compound; case; method; remark; result
low-cristobalite SiO2(101) carrying 4.9 single silanol (≡Si–OH) sites per nm²; etch step (*O)3Si(CF3) + HF(g) → (*O)2SiF(CF3) + *OH (HF breaking the Si-O back bond), 1.63 nm² cell; r²SCAN+rVV10; -; "Si-F distance at the transition state (a bond that the reaction forms) 1.99 Å; O-H distance at the transition state (a bond that the reaction forms) 1.16 Å; fluorine–hydrogen separation in the transition state for the bond that breaks 1.20 Å; silicon–oxygen separation in the transition state for the bond that breaks 1.78 Å; lower bound on the wavenumber of the unstable (imaginary) mode at the TS 564 cm⁻¹"
N_O in amorphous Ga-Zn oxide (Ga:Zn = 1:5); at an O site originally bonded to Ga at 1.80 Å, Ga at 1.82 Å, Zn at 1.96 Å, Fermi level at the conduction band minimum, against ½N2 and ½O2; DD-PBE0; "a learned potential made the glass; not checked against measurements, and a related check on crystals missed; one site in one model"; formation energy in charge state -1 3.53 eV
In-Ga-Zn oxide (amorphous, 5:1:3 metal atomic ratio); "O atom (bonded to 3 In and 1 Zn; 3.80 Å from the defect) at an O vacancy holding one H (charge +1; as H on metal; the missing O was bonded to 3 In and 1 Zn; nearest metals Zn at 1.6 Å, In at 2.1 Å, In at 2.6 Å, Zn at 3.0 Å and In at 3.0 Å)"; LAK on r²SCAN geometries; "such values missed their lab check; a learned potential made the glass"; nuclear quadrupole coupling constant C_Q of ¹⁷O 2.41 MHz
Ir(111) (clean surface); "N atom (bonded to 2 C and Zr, and to Ir of the surface; one of 2 alike) of intact adsorbed Zr(NMe2)4, coverage 0.98 per nm²"; PBEsol ΔSCF on r²SCAN+rVV10 geometries; not checked against measurements; N 1s core-level shift (CLS) referenced to N bonded to 2 C and Zr in a free Zr(NMe2)4 molecule, with the adsorbate-free substrate's work function added 0.78 eV
Hf(OiPr)4 adsorbed on Ru(0001), with a full layer of H in fcc hollows; coverage 0.63 per nm², intact; r²SCAN+rVV10; -; "shortest non-bonded adsorbate Hf to surface H distance 2.90 Å; largest Hf-O bond length change upon adsorption 0.021 Å"
cleavage of the Si–H bond in the Si(SiH3)(SnH3)(OH)–H cluster model of SiGeSn by HF2⁻ in aqueous solution; 3 further explicit waters, etchant at 1 mol/L, direct path with no adduct; B3LYP-D4/C-PCM; "this method missed its lab check; a lower path may exist"; free energy difference at 25 °C between the two points that fix the ωB97M-V barrier (upper minus lower) 128.6 kJ/mol
yttrium-doped wurtzite Al0.75Sc0.25N (8.33% of cation sites); (0001) film at +1% biaxial strain, one quasi-random Al32Sc12Y4N48 cell; r²SCAN+rVV10; -; "CN_eff(Al) 4.0; average bond length lav of Al 1.917 Å; CN_eff(Y) 4.1; average bond length lav of Y 2.216 Å; CN_eff(Sc) 4.0; average bond length lav of Sc 2.095 Å"
an isolated pair of neutral Cl and Zn atoms; lowest electronic state found, the interaction energy over the bare nuclei's repulsion; scalar-relativistic r²SCAN; not checked against measurements; "screening function of the repulsive pair potential at 0.5 Å 0.0674; screening function of the repulsive pair potential at 0.6 Å 0.0443; screening function of the repulsive pair potential at 0.7 Å 0.0287; screening function of the repulsive pair potential at 0.8 Å 0.0192; screening function of the repulsive pair potential at 0.9 Å 0.0134; screening function of the repulsive pair potential at 1 Å 0.00950"